Calculated properties

VTaN₂ (P3m1), -2% [0001] uniaxial strain | DFT (PBEsol) | electronic density of states near the Fermi level (within about 0.4 eV): 0.536 states/eV per atom | uniaxial normal stress (compression negative): -13.56 GPa
ordered W₀.₅Mo₀.₅N (P6̄m2) | DFT (PBEsol) | electronic density of states near the Fermi level (within about 0.4 eV): 0.383 states/eV per atom | total energy with respect to the P3m1 configuration with 6% unlike-atom pairs: -2.579 meV atom⁻¹